According to r2SCAN meta-GGA, a tetragonal Fe8Mn(100) slab (space group I4/mmm) (8.4 Å thick) has a DOS within ~0.2 eV of E_F of 0.709 states/eV per atom, a degree of spin polarisation around E_F of -22.80 % and a maximum atom-resolved spin moment of 3.132 μ_B.

According to r2SCAN meta-GGA, a Ni-on-Mg substitution in tetragonal GeMg2O4 (space group I41/amd) (sublattice concentration 1/8) has a substitution energy E_sub of 3.70 eV.

At the r2SCAN meta-GGA level, a neutral K-on-Pb antisite defect in hexagonal KPPb (space group P63mc) (simulation box of 24 atoms) shows a net spin magnetic moment per cell of 1 μ_B and a maximum atom-resolved spin moment of 0.265 μ_B.

According to DFT (PBEsol), orthorhombic Ir3LaRh2 (space group Cmmm) has a lattice constant a of 5.274 angstrom, a unit-cell parameter b of 9.125 angstrom, a unit-cell edge length c of 4.294 angstrom, a D_calc of 14.81 g/cm3, a mean nearest-neighbour (NN) spacing of 2.699 angstrom and an Ir–neighbour distance averaged over the 8 closest atoms of 2.634 angstrom.

According to r2SCAN meta-GGA, rhombohedral ordered Cd0.5Hg0.5Se0.5Te0.5 (space group R3m) has a lattice constant a of 4.510 angstrom and a unit-cell edge length c of 22.01 angstrom.

At the DFT (PBEsol) level, LiO6Si2Ti pyroxene shows a mean atomic volume of 10.5 Å³ per atom.

At the DFT-LDA level, a Pd-on-Ag substitution (next to 5 Ag and 7 Al) in monoclinic Ag4Al5 (space group C2/m) (sublattice concentration 1/12) shows a DOS within ~0.4 eV of E_F of 0.310 states/eV per atom.

At the DD-PBE0 level, a neutral O vacancy (site 2 of 3) in CdZn2O3 (space group Cc) (36-atom cell) shows a calculated maximum gap around the Fermi energy of 2.126 eV and a calculated gap between the highest occupied and lowest unoccupied levels of 2.126 eV.

At the vdW-DF-C09 level, a La-on-Y substitution (next to 10 Ga and 3 Ni) in orthorhombic Ga4NiRuY2 (space group Amm2) (sublattice concentration 1/8) shows a DOS within ~0.4 eV of E_F of 0.614 states/eV per atom.

At the DFT (PBEsol) level, a tetragonal RhW(110) slab (space group P4/mmm) (9.7 Å thick) shows a calculated band gap of 0.00 eV. In experiments on bulk RhW (phase not stated), the band gap is 0 eV (a metal, no gap).

At the PET-MAD-S 1.6 (machine-learned potential) level, IrIn (space group C2/m) shows a ΔH_f of -0.08 eV per atom.

At the r2SCAN meta-GGA level, rhombohedral Al2Au3 (space group R-3m) shows a mean atomic volume of 17.0 Å³ per atom.

According to HSE06 hybrid DFT, the (11-20) surface of Zr4InSiC2 (space group P-6m2) (6.6 Å film) has a work function Φ of 2.96 eV.

According to vdW-DF3-opt1, ZnWO4 (space group P21/c) has a calculated minimum direct band gap of 0.822 eV.

According to HISS, a monoclinic GaI5Na4(100) slab (space group C2/m) (13.1 Å thick) has an ionization potential (IP) of 5.78 eV.

According to DFT (PBEsol), a rhombohedral Al2Pd3Zn2(0001) slab (space group R-3m) (13.6 Å thick) has a work function Φ of 4.31 eV.